At the GGA-PBEsol level, LaOH(11-20) surface in R-3m, no. 166 (8.0 Å film) shows an IP of 4.02 eV.

At the WC level, CsCl-type potassium fluoride(110) surface (6.7 Å film) shows a surface formation energy of 0.36 J/m2.

According to GGA-PBEsol, a neutral O vacancy (next to 2 Ta and 1 Ti) in MgTiTa2O8 in C2 (48-atom cell, from the pure elements) (remark: doubtful: the cell isn't fully relaxed) has an E_form of 5.38 eV.

According to HSE06 hybrid DFT, Sb incorporated on the Se sublattice (Sb_Se) (next to 1 Cd and 3 Hg) in Cd2Hg2Se3Te in P3m1, no. 156 (1 in 12) has a calculated ε(lowest unoccupied) − ε(highest occupied) of 0.000 eV.

According to MACE-MPA-0 (machine-learned potential), SrCaCo4B4 in F222, no. 22 has a Debye characteristic temperature from elastic data of 465.2 K.

According to rVV10, Cl on a lattice site (Cl_C) in rhombohedral graphite (carbon) (1 in 50) (remark: doubtful: the moment doesn't fit the electron count, so bands are partly filled on this k-mesh) has a total magnetic moment per cell of 0.556 μ_B and a maximum local spin moment of 0.058 μ_B.

According to r2SCAN meta-GGA, Rb3Mn2Br7 in I4/mmm, no. 139 (remark: not the ground state) has a net spin moment of 0.83 Bohr magnetons per atom.

According to N12, Ti4InGeC2(11-20) surface in P-6m2, no. 187 (7.7 Å film) has a work function of 3.12 eV.

According to r2SCAN meta-GGA, full-Heusler ScPd2Pb has a density of states within about 0.4 eV of the Fermi energy of 0.460 states/eV per atom.

At the GGA-PBEsol level, C incorporated on the N sublattice (C_N) (next to 2 Ti and 2 Zr) in ZrTi2N4 in Cmcm, no. 63 (1 in 24) shows a density of states within about 0.4 eV of the Fermi energy of 0.166 states/eV per atom.

According to HSE06 hybrid DFT, Ti2Al in P63/mmc, no. 194 (remark: doubtful: it includes the strain energy of another functional's geometry) has a formation energy from the elements of -0.35 eV per atom.

At the PBEsol+DMFT level, a neutral Pt monovacancy (V_Pt) in FeRh2Pt in P4/mmm, no. 123 (32-atom cell) shows a largest long-lived d-shell local moment in the paramagnetic state of 2.766 μ_B and a maximum equal-time d-shell moment of 2.964 μ_B.

According to HSE06 hybrid DFT, a neutral Al monovacancy (V_Al) (next to 2 As and 2 P) in GaAl3P2As2 in P-4m2, no. 115 (32-atom cell) has a calculated largest gap near EF of 1.500 eV and a calculated ε(lowest unoccupied) − ε(highest occupied) of 0.000 eV.

At the HSE06 hybrid DFT level, LiAgCuPS4 in Aem2 shows a mixing energy relative to Ag2CuPS4 and Li2CuPS4 in the Aem2 structure of 3.128 meV per atom.

According to HSE06 hybrid DFT, a neutral Ga monovacancy (V_Ga) in CaAu2GaAl in P4/nmm, no. 129 (30-atom cell, from the pure elements) (remark: doubtful: it includes the strain energy of another functional's geometry) has an E_form of 1.17 eV.

At the TASK level, Mn3Pt12Sn in P4/mmm, no. 123 shows a density of states within about 0.4 eV of the Fermi energy of 0.609 states/eV per atom, a spin polarisation in the vicinity of the Fermi level of 11.76 % and a maximum local spin moment of 4.245 μ_B.

According to HSE06 hybrid DFT, Co incorporated on the Pt sublattice (Co_Pt) in PtPdCuSn in I-4m2, no. 119 (1 in 8) (remark: doubtful) has an energy of substitution of 1.95 eV.

At the WC level, LFP (LiFePO4) in Cmcm, no. 63 shows a calculated largest gap near EF of 0.363 eV and a calculated ε(lowest unoccupied) − ε(highest occupied) of 0.000 eV.

At the r2SCAN meta-GGA level, Re incorporated on the W sublattice (Re_W) in HfWSi in Pnma, no. 62 (1 in 8) shows an energy of substitution of -0.01 eV.

At the PET-OMAD-S (machine-learned potential) level, Tl3In5Te4 in P3m1 shows a bulk modulus B0 of 26 GPa.

According to HSE06 hybrid DFT, ordered BaS0.25Se0.75(11-20) surface in R-3m, no. 166 (9.2 Å film) has a surface formation energy of 0.62 J/m2.

At the r2SCAN meta-GGA level, Rh2Co4Pt(11-20) surface in R3m, no. 160 (5.2 Å film) shows a net spin moment of 1.51 Bohr magnetons per atom.

At the PBEsol+DMFT level, HfZr2Sc3CoBi2 in Amm2, no. 38 shows a calculated electronic band gap of 0.00 eV.

As measured, undoped ZrV2O7 (Pa-3) has an optical gap of 2.05 eV (ceramic, 298 K, UV-vis absorption). According to PBEsol+U, Ga incorporated on the Zr sublattice (Ga_Zr) in cubic zirconium vanadate in Pa-3, no. 205 (1 in 4) has a calculated largest gap near EF of 2.627 eV and a calculated ε(lowest unoccupied) − ε(highest occupied) of 0.000 eV.